{"compound": "beta-Si3N4", "system": "interstitial nitrogen (N(i)), charge 0, spin 1/2, about Cs symmetry, nucleus: N with 1 N at 1.31 Å and 2 Si at 1.68 to 1.83 Å, part of the defect and with the most spin", "method": "r2SCAN on HSE06 geometries", "remark": "in a test radical the isotropic part was over 25% off the all-electron value", "isotropic ¹⁴N hyperfine coupling a [MHz]": 24.3, "axial ¹⁴N hyperfine coupling b (A∥ = a + 2b) [MHz]": 24.2}